Calculated properties

formula  space group  system  functional  remark  result
(001)-oriented polar orthorhombic Hf₀.₅Zr₀.₅O₂ (space group Pca2_1) between short-circuited (110)-oriented tungsten electrodes  -  8 cation planes thick, ordered alloy, bcc W strained to fit the film, abrupt single-domain model, polarization counted from cubic fluorite, with La in place of all the outermost cations and 1/2 O removed for each outermost cation at its top interface, polarized toward the top interface  RPBE on r²SCAN+rVV10 geometries  the same calculation in HSE06 missed its lab check  electron SBH at the interface on the tail side of the polarization vector 1.32 eV; electron injection barrier at the electrode to which the polarization points 1.40 eV; Schottky barrier for holes Φ_Bp (P away from the contact) 2.82 eV; p-type Schottky barrier with polarisation pointing towards the interface 2.74 eV
monoclinic HfO2  P21/c  Ti on Hf's site, charge -1, spin 1/2, about C1 symmetry, nucleus: O with 1 Ti at 2.03 Å and 2 Hf at 2.03 to 2.09 Å, 2.03 Å from the atom with the most spin  PBEsol on HSE06 geometries  -  isotropic hyperfine interaction with the oxygen-17 nucleus 4.96 MHz; ¹⁷O dipolar hyperfine coupling T (A∥ = a_iso + 2T) -1.86 MHz; ¹⁷O quadrupole coupling constant -1.08 MHz; site spin magnetisation (Voronoi-cell integration) 0.015 electrons
TaCl₅ adsorption on TiN(111) carrying a complete O overlayer in the positions of the next N plane  -  coverage 1.08 per nm², intact  vdW-DF2  not checked against measurements; an idealized termination  adsorption energy (negative if bound) -0.48 eV
InGaZnO4  P2/m  Al on Ga's site next to a vacancy of O, Ga and Zn ordered in rows, charge +2, C1 symmetry, local vibrational mode: the 3rd highest of 4, mostly of atoms other than the defect's Al  HSE06 at r²SCAN's lattice  its lab check passed, but had no case like this; the structure may be metastable in r2SCAN; may lie within the host's longitudinal optical band  harm. freq. 734 cm^-1
intermetallic Au₅Sn  No. 155  r2SCAN structure  HSE06  -  Fermi velocity averaged over the Fermi surface 12.3 ×10⁵ m/s
intermetallic RuAl  No. 221  free-standing [111] NW (diameter 1.56 nm), 74 atoms per repeat, as Al37Ru37  PBEsol on rescaled r²SCAN geometries  functionals differ widely on its moments  DOS at E_F 1.00 states/(eV atom)
bare Ru(0001) surface  -  reaction Hf(OiPr)4 → C12H27HfO4* + H* (by C-H scission; Hf(OiPr)4 = tetraisopropoxohafnium) at a full inhibitor layer of aniline (bound by aniline → C6H6N* + ½ H2; 1.9 per nm²), 1.57 nm² cell  r²SCAN+rVV10  an unconfirmed saddle  partial charge of the reacting Ru atom at the transition state from Bader analysis 0.04 e; partial charge of the reacting C atom at the transition state from Bader analysis 0.49 e; partial charge of the reacting H atom at the transition state from Bader analysis -0.11 e
gaseous TaHCl  -  name: chlorohydridotantalum  ωB97M-V//ωB97X-D3(BJ)  a ground state's spin is unsure  spin multiplicity of the lowest electronic state 4
amorphous In-Ga-Zn oxide (In:Ga:Zn = 5:1:3)  -  In atom (bonded to 6 O at 2.07 to 2.61 Å), defect-free, quenched sample 2  r²SCAN with semicore states  such values missed their lab check, which had only other elements; a learned potential made the glass  ¹¹⁵In NQCC (C_Q) -305 MHz
thermal ALD of Rh on Rh(111) from Rh(MeCp)(chd), then H2O  -  doses: 10 Pa for 2 s then 100 Pa for 10 s, with 5 s purges, chd: 1,3-cyclohexadiene  a mean-field microkinetic model on optB88-vdW//rev-vdW-DF2 (worse than guessing on published processes)  this model missed its lab check; the model has no sink for the precursor's carbon, so any that stays limits growth  ALD window lower temperature limit, 50–400 °C scan 375 °C
CH₂CN on the (110) surface of tungsten  -  -  RPBE//rev-vdW-DF2  the same calculation in rev-vdW-DF2 missed its lab check  formation energy E_f with respect to gaseous CH₄, NH₃ and H₂ 2.00 eV
wurtzite GaN doped with O (6.25% of anion sites), charge-compensated by cation vacancies (2.08% of cation sites)  -  stress-free, Ga47N45O3 cell  r²SCAN+rVV10  -  volume per cation site 22.59 Å³; c/a ratio 1.626; ū (cell-averaged internal parameter) 0.3772
Al-terminated θ-CuAl2(001) with one adsorbed N atom per cell  -  144 Å² surface cell  r2SCAN  not checked against measurements  k∥-conserving fraction of electron reflection 0.85; electron interband reflection coefficient 0.21
the gas-phase dissociative ionization e⁻ + GaCl3(NCMe) → GaCl2(NCMe)⁺ + Cl + 2 e⁻  -  NCMe: acetonitrile  r²SCAN-D4//ωB97X-D3(BJ)  not checked against measurements  thermochemical threshold at 0 K 10.76 eV
intermetallic LaAl  No. 63  r2SCAN structure, axes c < b < a  HSE06  -  Fermi velocity averaged over the Fermi surface 5.10 ×10⁵ m/s
interstitial Co in amorphous Al₂O₃  -  charge +1, Fermi level at mid-gap, mean over cells' lowest sites  HSE06 on r²SCAN geometries  not checked against measurements; a learned potential made the glass  E_sol (ref. free Co atom) -2.67 eV